Calculated properties

the reactant complex of the gas-phase protolysis TaH3Cp2 + HCl → TaH3CpCl + CpH (singlet) was studied in ωB97X-D3(BJ), where its S_rel (298 K, 1 bar, separated reactants as zero) equals -130.2 J/(mol K) and its Hirshfeld fragment charge (first reactant) equals 0.08 e. Within ωB97X-D3(BJ), the product complex of the gas-phase ligand exchange VCl4 + AlI3 → VCl3I + AlClI2 (doublet) is found to have a S_rel (298 K, 1 bar, separated reactants as zero) of -163.7 J/(mol K), a r(Cl–Al) for the extra bond linking the two reactants of 2.27 Å, a Mayer bond index of the additional Cl–Al bond joining the two reactants of 0.65, a Hirshfeld fragment charge (first reactant) of -0.02 e and a summed atomic spin populations Σρ_spin of the reactant 1 fragment of 1.06. Within ωB97X-D3(BJ), an intermediate of the gas-phase silylation Ir(hfac)(CO)2 + Si2H6 → Ir(SiH3)(CO)2 + SiH3OC(CF3)(CHC(CF3)(O)) (singlet, whose only reacting bonds are the old Ir-O and the new Ir-Si; hfac: hexafluoroacetylacetonate) is found to have a S_rel (298 K, 1 bar, separated reactants as zero) of -158.0 J/(mol K), a r(Ir–Si) for the extra bond linking the two reactants of 2.40 Å, a Mayer bond index of the additional Ir–Si bond joining the two reactants of 0.79 and a Hirshfeld fragment charge (first reactant) of 0.10 e. Within ωB97X-D3(BJ), the reactant complex of the gas-phase oxidative addition IrCp + CH3OH → IrH(CH3O)Cp (triplet) is found to have a S_rel (298 K, 1 bar, separated reactants as zero) of -158.6 J/(mol K), a Hirshfeld fragment charge (first reactant) of -0.23 e and a summed atomic spin populations Σρ_spin of the reactant 1 fragment of 1.93. an intermediate in the gas-phase ligand-exchange reaction In(CH3)Cl2 + Al(CH3)3 → In(CH3)2Cl + Al(CH3)2Cl (singlet, with both the old and the new bonds) was studied in ωB97X-D3(BJ), where its S_rel (298 K, 1 bar, separated reactants as zero) equals -183.0 J/(mol K) and its Hirshfeld fragment charge (first reactant) equals 0.00 e. the reactant-side complex (gas-phase oxidative addition, Rh(CH2CHCH2)(CO)2 + PH3 → RhH(CH2CHCH2)(PH2)(CO)2) (singlet) was studied in ωB97X-D3(BJ), where its S_rel (298 K, 1 bar, separated reactants as zero) equals -150.2 J/(mol K) and its Hirshfeld fragment charge (first reactant) equals -0.09 e. the reactant complex of the gas-phase abstraction Cu(iPr-amd) + O → Cu(CH3CH(CH3)NC(CH3)NC(CH3)CH3) + OH (triplet; iPr-amd: N,N'-diisopropylacetamidinate) was studied in ωB97X-D3(BJ), where its S_rel (298 K, 1 bar, separated reactants as zero) equals -110.7 J/(mol K), its r(Cu–O) for the extra bond linking the two reactants equals 1.76 Å, its Mayer bond index of the additional Cu–O bond joining the two reactants equals 1.12, its Hirshfeld fragment charge (first reactant) equals 0.36 e and its summed atomic spin populations Σρ_spin of the reactant 1 fragment equals 0.86. an intermediate of the gas-phase ligand exchange Mo((CH3)3CN)2(N(CH3)2)2 + AlH(CH3)2 → MoH((CH3)3CN)2(N(CH3)2) + Al(N(CH3)2)(CH3)2 (singlet, with both the old and the new bonds) was studied in ωB97X-D3(BJ), where its S_rel (298 K, 1 bar, separated reactants as zero) equals -218.1 J/(mol K), its r(Mo–Al) for the extra bond linking the two reactants equals 2.89 Å, its Mayer bond index of the additional Mo–Al bond joining the two reactants equals 0.15 and its Hirshfeld fragment charge (first reactant) equals 0.14 e. Within ωB97X-D3(BJ), the reactant complex of the gas-phase abstraction Pt(CH3)3Cp + Cl → Pt(CH2)(CH3)2Cp + HCl (doublet) is found to have a S_rel (298 K, 1 bar, separated reactants as zero) of -116.3 J/(mol K), a r(Pt–Cl) for the extra bond linking the two reactants of 2.39 Å, a Mayer bond index of the additional Pt–Cl bond joining the two reactants of 0.68, a Hirshfeld fragment charge (first reactant) of 0.41 e and a summed atomic spin populations Σρ_spin of the reactant 1 fragment of 1.00. Within ωB97X-D3(BJ), the reactant complex of the gas-phase protolysis Co(Me-amd)2 + HCl → Co(Me-amd)Cl + HMe-amd (quartet; HMe-amd: N,N'-dimethylacetamidine, Me-amd: N,N'-dimethylacetamidinate) is found to have a S_rel (298 K, 1 bar, separated reactants as zero) of -123.2 J/(mol K), a Hirshfeld fragment charge (first reactant) of 0.16 e and a summed atomic spin populations Σρ_spin of the reactant 1 fragment of 3.00. the reactant complex (RC) of Hf(N(CH3)2)4 + HCOOH → Hf(N(CH3)2)3(HCOO) + HN(CH3)2, a gas-phase protolysis (singlet) was studied in ωB97X-D3(BJ), where its S_rel (298 K, 1 bar, separated reactants as zero) equals -170.9 J/(mol K) and its Hirshfeld fragment charge (first reactant) equals 0.13 e. Within ωB97X-D3(BJ), an intermediate of the gas-phase ligand exchange Rh(hfac)(CO)2 + BH3 → RhH(CO)2 + BH2OC(CF3)(CHC(CF3)(O)) (singlet, with both the old and the new bonds; hfac: hexafluoroacetylacetonate) is found to have a S_rel (298 K, 1 bar, separated reactants as zero) of -131.8 J/(mol K), a r(Rh–B) for the extra bond linking the two reactants of 2.36 Å, a Mayer bond index of the additional Rh–B bond joining the two reactants of 0.21 and a Hirshfeld fragment charge (first reactant) of 0.22 e. Within ωB97X-D3(BJ), the reactant complex (RC) for the ligand-exchange reaction MoH2Cl2 + SiH4 → MoH3Cl + SiH3Cl in the gas phase (triplet) is found to have a S_rel (298 K, 1 bar, separated reactants as zero) of -131.9 J/(mol K), a r(Mo–Si) for the extra bond linking the two reactants of 2.84 Å, a Mayer bond index of the additional Mo–Si bond joining the two reactants of 0.37, a Hirshfeld fragment charge (first reactant) of -0.07 e and a summed atomic spin populations Σρ_spin of the reactant 1 fragment of 1.92. Within ωB97X-D3(BJ), an intermediate of the gas-phase reaction MoOF4 + Si(OSiH3)3 → MoF4 + Si(O)(OSiH3)3 (doublet, with both the old and the new bonds; second reactant: a molecular model of an E′ centre, which is a threefold Si with an unpaired electron; surface modeled: silica) is found to have a S_rel (298 K, 1 bar, separated reactants as zero) of -190.3 J/(mol K), a Hirshfeld fragment charge (first reactant) of -0.22 e and a summed atomic spin populations Σρ_spin of the reactant 1 fragment of 1.00. Within ωB97X-D3(BJ), the reactant complex of the gas-phase ligand exchange YCl3 + SiH2I2 → YCl2I + SiH2ClI (singlet) is found to have a S_rel (298 K, 1 bar, separated reactants as zero) of -168.0 J/(mol K), a r(Y–I) for the extra bond linking the two reactants of 3.14 Å, a Mayer bond index of the additional Y–I bond joining the two reactants of 0.30 and a Hirshfeld fragment charge (first reactant) of -0.45 e. the product complex of the gas-phase ligand exchange Ni(acac)2 + Al(CH3)2Cl → Ni(acac)Cl + Al(acac)(CH3)2 (triplet; acac: acetylacetonate) was studied in ωB97X-D3(BJ) (remark: a ground state's spin is unsure), where its S_rel (298 K, 1 bar, separated reactants as zero) equals -209.6 J/(mol K). the product complex for the gas-phase ligand-exchange reaction Ta(CH3O)2(CH3)3 + Al(CH3)3 → Ta(CH3O)(CH3)4 + Al(CH3O)(CH3)2 (singlet) was studied in ωB97X-D3(BJ), where its S_rel (298 K, 1 bar, separated reactants as zero) equals -222.2 J/(mol K), its r(O–Al) for the extra bond linking the two reactants equals 1.83 Å, its Mayer bond index of the additional O–Al bond joining the two reactants equals 0.62 and its Hirshfeld fragment charge (first reactant) equals 0.11 e. the pre-reaction complex of the gas-phase protolysis Ti(CH3O)2Br2 + CH3OH → Ti(CH3O)3Br + HBr (singlet) was studied in ωB97X-D3(BJ), where its S_rel (298 K, 1 bar, separated reactants as zero) equals -174.5 J/(mol K) and its Hirshfeld fragment charge (first reactant) equals -0.20 e. the gas-phase complex formed between WBr5 and HN(CH3)2 before protolysis releases HBr and leaves W(N(CH3)2)Br4 (doublet) was studied in ωB97X-D3(BJ), where its S_rel (298 K, 1 bar, separated reactants as zero) equals -189.8 J/(mol K), its Hirshfeld fragment charge (first reactant) equals -0.21 e and its summed atomic spin populations Σρ_spin of the reactant 1 fragment equals 1.00. Within ωB97X-D3(BJ), the product complex of the gas-phase ligand exchange SiH3N(CH3)2 + In(CH3)3 → SiH2(CH3)(N(CH3)2) + InH(CH3)2 (singlet) is found to have a S_rel (298 K, 1 bar, separated reactants as zero) of -202.5 J/(mol K), a r(N–In) for the extra bond linking the two reactants of 2.39 Å, a Mayer bond index of the additional N–In bond joining the two reactants of 0.22 and a Hirshfeld fragment charge (first reactant) of 0.09 e. Within ωB97X-D3(BJ), the product adduct of the vapor-phase abstraction step VCl4 + SiCl3 → VCl3 + SiCl4 (triplet) is found to have a S_rel (298 K, 1 bar, separated reactants as zero) of -153.2 J/(mol K), a Hirshfeld fragment charge (first reactant) of -0.24 e and a summed atomic spin populations Σρ_spin of the reactant 1 fragment of 1.99. Within ωB97X-D3(BJ), the reactant complex of the gas-phase silylation Ni(tmeda)Cl2 + SiH2Cl2 → Ni(SiHCl2)(tmeda)Cl + HCl (triplet; tmeda: tetramethylethylenediamine) is found to have a S_rel (298 K, 1 bar, separated reactants as zero) of -167.9 J/(mol K), a r(Ni–Cl) for the extra bond linking the two reactants of 2.94 Å, a Mayer bond index of the additional Ni–Cl bond joining the two reactants of 0.13, a r(Cl–Si) for the extra bond linking the two reactants of 3.08 Å, a Mayer bond index of the additional Cl–Si bond joining the two reactants of 0.13 and a Hirshfeld fragment charge (first reactant) of 0.03 e. an intermediate in the gas-phase ligand-exchange reaction ScCl3 + Ga(CH3)3 → Sc(CH3)Cl2 + Ga(CH3)2Cl (singlet, with both the old and the new bonds) was studied in ωB97X-D3(BJ), where its S_rel (298 K, 1 bar, separated reactants as zero) equals -173.2 J/(mol K) and its Hirshfeld fragment charge (first reactant) equals -0.13 e. the product complex for the gas-phase ligand-exchange reaction RuF5 + GeH4 → RuHF4 + GeH3F (quartet) was studied in ωB97X-D3(BJ), where its S_rel (298 K, 1 bar, separated reactants as zero) equals -117.0 J/(mol K), its Hirshfeld fragment charge (first reactant) equals -0.37 e and its summed atomic spin populations Σρ_spin of the reactant 1 fragment equals 3.03.